First-principles data

DFT-PBEsol run on Sn segregant at the Ta-terminated Mo(110)/WC-type TaN(0001) coincidence interface, one solute atom per 1.05 nm², with TaN strained 1.4% and -0.7% to fit a 15:14 surface-cell match at 0.4° rotation (remark: not checked against measurements; an idealized interface, with no sites tried inside the TaN) finished: E_seg at the most favorable segregation site, relative to a substitutional site in bulk Mo (negative if bound) = -0.42 eV
hybrid DFT (HSE06) run on a Ge vacancy with added 2 H near the interface of pseudomorphic Si0.5Ge0.5 on Si(001), 3.5 Å into the Si0.5Ge0.5 from interface 1 (remark: one site in one model; a nearby site is lower; a lower state of another sort isn't counted; not checked against measurements) finished: E_b relative to 2 free H atoms (positive if bound), at fixed charge q = 0 = 5.85 eV, E_bind (positive = bound) referenced to 2 H atoms in vacuum, E_F = E_V of Si0.5Ge0.5 = 5.85 eV
PBE0-D3(BJ)//ωB97X-D3(BJ) run on the gas-phase protolysis SiH(CH3)3 + CH3CH2OH → Si(CH3)3(OCH2CH3) + H2 finished: 298 K reaction enthalpy = -90.4 kJ/mol
HSE06 on r2SCAN geometries run on hexagonal SiC (4H, P6₃mc) with 1.3×10²¹ Mn atoms/cm³ occupying 2.78% of the Si positions, ordered neutral k-site dopants, 4 C neighbors, undoped-host lattice (r2SCAN), site sym. 3m, w/o SOC (remark: not checked against measurements; another form is close in energy, and other methods may prefer it) finished: calculated mean energy of the second-lowest majority-spin Mn d gap level relative to the VBM = 1.74 eV, calculated bottom of the second-lowest majority-spin Mn d level in the gap (above the valence band edge) = 1.66 eV, calculated top of the second-lowest majority-spin Mn d level in the gap (above the valence band edge) = 1.86 eV, fractional occupation of the second-lowest majority-channel Mn d level in the gap = 20 %, share on Mn of the second-lowest majority-spin Mn d level in the gap = 35 %
harmonic transition-state theory on RPBE//rev-vdW-DF2 run on reaction Ru(cyclo[CH2CHCHCHCHCH])* → Ru* + cyclo[CH2CHCHCHCHCH]* on Ru/Si-terminated CsCl-type RuSi(110) precovered with 14.4 Si per nm², simulation cell of 0.97 nm² in the surface plane (remark: only an estimate, as no saddle converged) finished: log10 k_f(200 °C) in s⁻¹ = -7.5, log10 k_f(300 °C) in s⁻¹ = -3.7, log10 k_f(400 °C) in s⁻¹ = -1.0, log10 of the reverse rate constant in s⁻¹ at 300 °C, per site at unit coverages = 0.5
rev-vdW-DF2 run on elementary step MoF6(ads) + SiCl3(ads) → MoF5(ads) + SiCl3F(ads) on Mo/Si-terminated tetragonal MoSi2(110) (remark: DFT didn't follow the whole path) finished: d(Mo–F) at the transition state for the bond being cleaved = 2.09 Å, TS F···Si distance (bond formation) = 3.39 Å, ν‡ (magnitude of the imaginary frequency, fixed slab) = 28 cm⁻¹, net Bader charge of the adsorbate at the transition state = -1.67 e, ZPVE correction to the forward barrier height = 0.00 eV
PBEsol on HSE06 geometries run on monoclinic zirconium oxide, chromium dopant on a zirconium site, charge +1, spin 1/2, about C1 symmetry, nucleus: O with 1 Cr at 1.62 Å and 2 Zr at 2.43 to 2.58 Å, 1.62 Å from the atom with the most spin finished: isotropic ¹⁷O hyperfine constant A_iso = 5.08 MHz, anisotropic part b of the ¹⁷O hyperfine interaction (A∥ = a_iso + 2b) = -4.31 MHz, electric quadrupole interaction constant eQV_zz/h of O-17 = 0.69 MHz, Voronoi atomic spin population ρ = -0.087 electrons
PBE0-D3(BJ)//ωB97X-D3(BJ) run on gas-phase dissociative electron attachment e⁻ + TiCl4(py) → TiCl3(py)⁻ + Cl, py: pyridine (remark: not checked against measurements) finished: 0 K thermochemical threshold energy = 1.39 eV
hybrid DFT (HSE06) run on gallium substituting for hafnium near the interface of amorphous HfO2 on amorphous InGa3Zn2O8, a-HfO2 side, 6.1 Å from interface 1, site with 7 O nearest neighbors (remark: one site in one model; includes a wider rearrangement of the stack; involves a charge at which the stack's own anions bond to each other; this method missed its lab check; includes rebonding) finished: vertical defect level above the valence band edge of amorphous InGa3Zn2O8, charge state +2 to +1 = 3.14 eV, reorganisation energy released in charge state +1 after vertical charge transition from +2 = 1.69 eV, ΔQ between the relaxed geometries of charge states +2 and +1 = 7.2 amu^½ Å
harmonic transition-state theory on r2SCAN+rVV10//rev-vdW-DF2 run on reaction MoH2Cp2* → MoHCp2* + H* on Mo(110) precovered with 4.6 NH per nm², simulation cell of 1.75 nm² in the surface plane (remark: the same calculation in rev-vdW-DF2 missed its lab check on clean surfaces' barriers; an adsorbate's ring lies on the surface, and has nearly left its metal; may be too fast, as any rise to the separated fragments isn't counted) finished: log10 k_f(200 °C) in s⁻¹ = 11.9, log10 k_f(300 °C) in s⁻¹ = 12.2, log10 k_f(400 °C) in s⁻¹ = 12.4
HSE06 on r2SCAN geometries run on amorphous oxide of In and Zn in the atomic ratio 2:1, O atom (bonded to 3 In and 1 Zn at 2.12 to 2.30 Å), undefected host, quenched structure no. 6 (remark: such values missed their lab check; a learned potential made the glass) finished: ¹⁷O NMR quadrupolar coupling parameter C_Q = 2.13 MHz
r2SCAN+rVV10 run on Hf2Si2O5N2 (amorphous), one triplet O2 molecule, most favorable site in one cell, center to nearest glass atom 2.63 Å before insertion, shortest contact after insertion 2.66 Å for O–O, no thermal motion (remark: a learned potential made the glass; the search can miss sites where the gas takes an electron or reacts) finished: maximum guest harmonic frequency in the frozen-host approximation = 1620 cm⁻¹, 2nd largest harmonic wavenumber of the guest species with the host immobilized = 200 cm⁻¹, 3rd highest harmonic frequency from the guest-only partial Hessian = 150 cm⁻¹, rigid-host harmonic frequency ω of guest mode 4 (in descending order of frequency) = 110 cm⁻¹, rigid-host harmonic frequency ω of guest mode 5 (in descending order of frequency) = 90 cm⁻¹, rigid-host harmonic frequency ω of guest mode 6 (in descending order of frequency) = 50 cm⁻¹
harmonic transition-state theory on RPBE//rev-vdW-DF2 run on the reaction CH3CH2CH3* → CH3CH2CH2* + H* on Rh(100) (remark: the reactant is unbound in this method, so this means little) finished: log10 k_f(200 °C) in s⁻¹ = 5.9, log10 k_f(300 °C) in s⁻¹ = 6.9, log10 k_f(400 °C) in s⁻¹ = 7.7
hybrid DFT (HSE06) run on N_O near the Al2O3/Al0.25Ga0.75N(0001) interface, 1.0 Å into amorphous Al2O3 from interface 1, Ga face (0001) of Al0.25Ga0.75N against Al2O3, site bonded to 2 Al + 1 Ga (remark: one site in one model) finished: net spin moment, q = +3 = 2 μB, shortest bond length of the N atom, to O, charge state +3 = 1.232 Å, intrinsic atomic orbital (IAO) partial charge of N in charge state +3 = -0.11 e, Hirshfeld spin on the main spin-bearing atom, N, q = +3 = 1.02 μB
optB88-vdW//rev-vdW-DF2 run on bond-breaking step that turns adsorbed RuO4 into adsorbed RuO3 plus oxygen adatom on Al/Ru-terminated RuAl(110) (remark: the same calculation in rev-vdW-DF2 missed its lab check; it probably has a faster way to split; further bonds break past the saddle) finished: activation energy (E_a) relative to the adsorbed reactant state = 0.30 eV, transition-state energy referenced to the vapor-phase reactant = -6.35 eV
r2SCAN on HSE06 geometries run on HZO (HfZrO4) [Pc, #7], aluminum–aluminum defect pair (Al_Hf–Al_Hf), polar orthorhombic phase, Hf and Zr in alternate (001) planes, charge -1, spin 1/2, about C1 symmetry, nucleus: Hf with 7 O at 2.05 to 2.31 Å, 3.61 Å from the atom with the most spin (remark: this charge is never the stable one) finished: Voronoi atomic spin population ρ = 0.001 electrons